r2SCAN on r2SCAN+rVV10 geometries run on 0.25 ML O(fcc)/Ir(111)-(2×2), intact adsorbed SiMe3(OMe), at a coverage of 0.98/nm² (remark: a bond of the surface opens) finished: surface work function in the presence of the adsorbate = 4.54 eV
DD-PBE0 on HSE06 geometries run on monoclinic HfO2 (P2_1/c), Co interstitial defect (Co_{i}), charge +2, spin 1/2, about Ci symmetry, nucleus: Hf with 7 O at 2.02 to 2.27 Å, 4.69 Å from the atom with the most spin, mean of 2 alike finished: integrated spin magnetization in the atom's Voronoi volume = 0.002 electrons
rev-vdW-DF2//r2SCAN+rVV10 run on initially bare Ge(100), with buckled dimers (p(2×2)), after adsorbing 6.3 F per nm², removal of one surface atom as GeF4(g), 1.28 nm² cell (remark: not checked against measurements; an upper bound) finished: removal energy of the most easily removed site found, with surface species providing any ligands = 2.97 eV
RPBE//rev-vdW-DF2 run on V8O (P4_2/mnm) (remark: not checked against measurements; open d shells are described poorly without a U) finished: harmonic ΔG of formation from V(s) + O2(g) at 200 °C and 1 bar O2 = -0.358 eV/atom, harmonic ΔG of formation from V(s) + O2(g) at 300 °C and 1 bar O2 = -0.341 eV/atom, harmonic ΔG of formation from V(s) + O2(g) at 400 °C and 1 bar O2 = -0.325 eV/atom
LAK on r2SCAN geometries run on amorphous phase of InGaZnO4 (3 K/ps quench), O atom (bonded to 1 In, 1 Ga and 2 Zn; to 1 In, 1 Ga and 1 Zn without the defect; 3.11 Å from the defect) at an O vacancy holding two H (charge 0; as two H on metals; the missing O was bonded to 1 In, 1 Ga and 1 Zn; nearest metals Zn at 2.1 Å, In at 2.1 Å, Zn at 2.7 Å, Ga at 3.0 Å and Ga at 3.1 Å) (remark: such values missed their lab check; a learned potential made the glass) finished: ¹⁷O C_Q = 3.94 MHz
r2SCAN-D4//ωB97X-D3(BJ) run on H atom elimination from TaO2H upon gas-phase electron capture to leave the TaO2⁻ anion (remark: not checked against measurements) finished: 0 K thermochemical limit for the reaction = 1.02 eV
r2SCAN+rVV10 run on gaseous ethanol (EtOH), C atom (bonded to 3 H and C), isolated, in vacuum finished: C–H bond length = 1.09 angstrom, bonded C–C distance = 1.51 angstrom
a collision-limit estimate on CCSD(T)//PBE0-D3(BJ) run on gas-phase reaction SnH2(NHMe2) → SnH2 + HNMe2 (remark: not checked against measurements) finished: log10(k∞,max/s⁻¹) at 200 °C = 6.1, log10(k∞,max/s⁻¹) at 300 °C = 8.0, log10(k∞,max/s⁻¹) at 400 °C = 9.4
LC-ωPBE-D3(BJ)/SMD//B3LYP-D4 with no outer waters run on the aqueous conversion of [Ag(C2H4NO2)(H2O)3] (distorted seesaw, singlet, ligand bound by 1 amine N) to [Ag(C2H4NO2)(H2O)] (T-shaped, singlet, ligand bound by 1 amine N and 1 carboxyl O), balanced by liquid water; ligand, in any protonation state: glycinate (remark: not checked against measurements) finished: standard-state Gibbs free energy change (25 °C) = -20.3 kJ mol⁻¹
r2SCAN+rVV10+SOC run on substitutional Au on the S site in freestanding 1T-HfS2 monolayer (remark: a shallow level, mostly set by the cell's size; depends on the cell's size; such values missed their lab check) finished: (+1/0) level relative to the valence band maximum = 1.35 eV, (+1/0) level's depth below the conduction band minimum = 0.21 eV, charge-state transition energy E(+1/0) on the absolute vacuum scale = -5.29 eV
r2SCAN on r2SCAN+rVV10 geometries run on clean (111) surface of copper, surface Cu atom (bonded to 9 Cu, and to B and Br of the adsorbate; 0.1 Å above the adsorbate-free surface's top heavy atom; one of 3 alike) beside intact adsorbed BBr3, at a coverage of 1.14/nm² (remark: at best metastable, as a reacted form is lower) finished: Bader charge on Cu in the ground state = 0.10 e, Bader atomic charge q(Cu) in the core-hole final state, hole charge counted = 0.61 e
r2SCAN+rVV10//rev-vdW-DF2 run on MoCl4 (g) + 4 SiH(CH3)3 (g) = Mo (s) + 4 SiCl(CH3)3 (g) + 2 H2 (g) (remark: this method missed its lab check, putting depositions too far uphill) finished: reaction energy from total electronic energies = -3.47 eV, free energy change of the reaction at 200 °C, 1 bar of each gas = -3.76 eV, free energy change of the reaction at 300 °C, 1 bar of each gas = -3.81 eV, free energy change of the reaction at 400 °C, 1 bar of each gas = -3.87 eV
r2SCAN+rVV10//rev-vdW-DF2 run on decomposition of surface-bound CH3CH(CH3)OH to surface-bound CH3CH(CH2)OH and hydrogen adatom on W(110) (remark: the same calculation in rev-vdW-DF2 missed its lab check) finished: reaction barrier measured from the adsorbed reactant = 0.65 eV, transition-state energy relative to the gas-phase reactant = -0.56 eV
DFT (r2SCAN) run on amorphous multicomponent oxide with In, Ga and Zn cations in a mole ratio of 3:1:1, Zn atom (bonded to 5 O; 3.12 Å from the defect) at interstitial H (charge -1; as a hydroxyl; nearest metals In at 2.7 Å, In at 2.8 Å, In at 2.9 Å, In at 3.0 Å and Zn at 3.1 Å) (remark: not checked against measurements; a learned potential made the glass; metals trap two of the electrons, and in HSE06 such forms are almost never as stable as charge +1; includes a lasting rearrangement of the glass; without the cell's charged background, about 0.2 eV higher per unit of positive charge; with the core hole its sign may differ) finished: Zn 1s binding energy shift in the initial-state approximation, relative to the Zn mean in the pristine film = -0.19 eV, initial-state Zn 1s core-level binding energy shift relative to the same atom in the defect-free structure = 0.13 eV
r2SCAN ΔSCF on r2SCAN+rVV10 geometries run on bare NiAl(110), C atom (bonded to 3 H, and to Al and 2 Ni of the surface) of intact adsorbed CH3, coverage 1.08 per nm² (remark: its lab check passed, but had no case like this) finished: C 1s XPS peak position on a Fermi-referenced binding-energy scale calibrated with one measured line = 284.04 eV
rev-vdW-DF2 run on CH3NHCH2CH2N(CH3)CH3 on Ni/Si-terminated NiSi(111) (remark: this method missed its lab check) finished: binding energy to the surface (negative if bound) = -1.87 eV, E_form (ref. CH4(g), NH3(g), H2(g)) = 3.12 eV
PBE0-D3(BJ)//ωB97X-D3(BJ) run on the gas-phase dissociation CF3CH2OH → OCH2CF3 + H, parent molecule: 2,2,2-trifluoroethanol (remark: not checked against measurements) finished: bond dissociation energy (BDE) at 0 K = 4.31 eV
DFT (PBEsol) run on alpha-MoSi2 (I4/mmm), B on Si's site (remark: not checked against measurements) finished: lowest principal value of the force dipole tensor (positive when it dilates the crystal) = -9.3 eV, median of the three elastic dipole tensor eigenvalues (positive when the crystal tends to expand) = -9.3 eV, maximum eigenvalue of the elastic dipole tensor P_ij (positive = expansive) = -4.2 eV
LC-ωPBE-D3(BJ)/SMD//B3LYP-D4 with no outer waters run on aqueous conversion of [Ru(HO2)(H2O)5]³⁺ (octahedral, triplet, ligand bound by 1 O, protonated at O) to [Ru(HO2)(H2O)5]³⁺ (octahedral, singlet, ligand bound by 1 O, protonated at O), ligand, in any protonation state: peroxide (remark: not checked against measurements; a structure keeps a stray imaginary mode; a ligand is largely a radical, so the oxidation state is only formal) finished: standard-state Gibbs free energy change (25 °C) = 42.0 kJ mol⁻¹
a collision-limit estimate on CCSD(T)//PBE0-D3(BJ) run on gas-phase reaction BMe(OMe)2 → B(OMe)2 + Me (remark: not checked against measurements) finished: log10(k∞,max/s⁻¹) at 200 °C = -30.1, log10(k∞,max/s⁻¹) at 300 °C = -21.6, log10(k∞,max/s⁻¹) at 400 °C = -15.7
r2SCAN+rVV10 run on Sr/Ti co-doped zinc-blende GaN (8.33% Sr and 8.33% Ti, as fractions of cation sites), fully relaxed, single Ga40Sr4Ti4N48 SQS finished: volume per cation = 24.01 Å³
transition-state theory on r2SCAN+rVV10 run on amorphous SiO2 surface with an OH density of 4.1 nm⁻², bis(tert-butylimido)bis(dimethylamido)molybdenum adsorbed on a full inhibitor layer of trimethoxy(propyl)silane (bound by Si(nPr)(OMe)3 + H* → SiC5H13O2* + CH4O; 2.8 per nm²), lateral cell area 1.45 nm², under 10 Pa of gas (remark: not checked against measurements; one patch of a glass that a learned potential made; the slab has a lower form; with estimated vibrations) finished: log10 of the equilibrium fractional coverage of the molecular (non-dissociated) precursor state at 250 °C, ignoring its reactions = -8.8
ωB97M-V/SMD//B3LYP-D4 run on splitting of the Si–Si bond of the SiGe model cluster Si(GeH3)(SiH3)(OH)-SiH3 in water with HF2⁻ as the etching species, 3 additional explicit water molecules, 1 M etchant, associative pathway, not the lowest path found (remark: this method missed its lab check) finished: Gibbs free energy barrier at 25 °C (largest rise from the reactants or any preceding minimum) = 79.2 kJ mol⁻¹
B3LYP-D4/C-PCM run on first transition state in the aqueous cleavage of the Si-C bond of Si(OH)3-CH=CH2 (a cluster model of a low-k film, as made or after a plasma) by F⁻, 3 further explicit waters, etchant at 1 mol/L, associative path; at this point: Si-F forms finished: r(Si–C_leaving) = 1.876 angstrom, magnitude of the imaginary frequency ν‡ = 178 cm^-1, length of the forming Si–F bond = 2.159 angstrom, entering group–reaction centre–leaving group angle = 179 °
DFT (r2SCAN) run on NiSi2 (Fm-3m), freestanding 0.31 nm thick membrane with (111) surface orientation, made, 3 atomic layers thick, terminated on each side by Si 0.78 Å above the next Ni plane before relaxation, current in the [1-21] direction at 300 K (remark: not checked against measurements) finished: Sharvin conductance per unit width = 4.10 G₀/nm, ballistic Landauer conductance per cross-sectional area G/A = 1.02 ×10¹⁵ S/m², ballistic conductance per unit area normalised by its bulk value = 1.79, ratio of electrical conductivity to that of the bulk for a common constant relaxation time = 1.80
one-shot HSE06 on r2SCAN+rVV10 orbitals and geometries run on polar o-phase (Pca21) Hf0.5Zr0.5O2 (111) film with 5 layers of metal ions and vacuum on both sides, polar axis: c, ordering: alternate Hf and Zr planes, adsorbates: none (remark: this method missed its lab check; the k-mesh can miss a band edge) finished: bulk-referenced IP on the positive side of the polarization = 7.10 eV, ionisation potential from the bulk valence band maximum at the negatively polarised face = 9.01 eV
DFT (r2SCAN) run on N on O's site in amorphous Ga-Zn oxide (Ga:Zn = 2:1), charge 0, with N bonded to Ga at 1.91 Å, Ga at 1.94 Å, Ga at 1.97 Å (remark: a learned potential made the glass) finished: Bader charge of that N = -1.20 e
transition-state theory on r2SCAN+rVV10 run on a-WO3 with 4.1 OH/nm² (W native oxide model), reaction Hf(MeCp)2Me2 → Hf(MeCp)2Me* + Me* (Hf(MeCp)2Me2 = dimethylbis(methylcyclopentadienyl)hafnium), lateral cell area 1.46 nm², under 10 Pa of gas (remark: this method missed its lab check on sticking probabilities; one patch of a glass that a learned potential made; the product can fall back, so it assumes a further step that takes 1 s; with estimated vibrations) finished: log10 of the net rate per site in s⁻¹ at 150 °C, ignoring competing reactions = -0.3, log10 of the net rate per site in s⁻¹ at 250 °C, ignoring competing reactions = -1.9, log10 of the net rate per site in s⁻¹ at 350 °C, ignoring competing reactions = -4.0, log10 of the net rate per site in s⁻¹ at 450 °C, ignoring competing reactions = -5.5
HSE06 on r2SCAN geometries run on amorphous indium zinc oxide with an atomic In:Zn ratio of 2:1, Zn atom (bonded to 4 O at 1.88 to 2.02 Å), quenched, defect-free, sample ID 2 (remark: such values missed their lab check; a learned potential made the glass) finished: ⁶⁷Zn NQCC (C_Q) = 18.9 MHz
PBEsol ΔSCF on HSE06 geometries run on amorphous HfO2 on an amorphous In3GaZn2O8 substrate, O atom (bonded to 1 Ga at 1.91 Å, 1 In at 2.16 Å and 1 Hf at 2.27 Å; 2.9 Å from the defect's centre; 2.1 Å into the amorphous In3GaZn2O8 from the interface) at N on O's site with added H (charge 0; 2.4 Å into the amorphous In3GaZn2O8 from the interface) in a stack (remark: atoms' shifts narrowly missed their lab check; one small model of the interface; a lower structure may be missing) finished: O 1s core-level shift relative to the same atom in the defect-free structure = 0.04 eV, initial-state contribution to the O 1s core-level shift relative to the same atom without the defect = 0.08 eV, O 1s chemical shift due to final-state effects, relative to the same atom in the defect-free system = -0.04 eV
harmonic transition-state theory on r2SCAN+rVV10//rev-vdW-DF2 run on reaction Al(CH3O)* → Al* + CH3O* on Al-terminated Al3Ta(110) (remark: the same calculation in rev-vdW-DF2 missed its lab check on barriers; no saddle, as the path falls straight to the products) finished: base-10 logarithm of the forward reaction rate constant in s⁻¹ at 200 °C = 9.0, base-10 logarithm of the forward reaction rate constant in s⁻¹ at 300 °C = 9.7, base-10 logarithm of the forward reaction rate constant in s⁻¹ at 400 °C = 10.2, log10 of the backward rate constant in site⁻¹ s⁻¹ at 300 °C and unit coverages = 6.7
r2SCAN+rVV10 run on Si(100)-(2×1), with one Cl on each dimer atom, etch step (*Si)SiCl3 + HCl(g) → *SiH + SiCl4(g) (HCl breaking the last Si-Si back bond; once the site has reacted with 2 Cl2; Ge in place of one of the site's Si neighbours), 1.18 nm² cell (remark: includes the strain of a crowded layer) finished: zero-point correction to the adsorption energy before reaction = 0.03 eV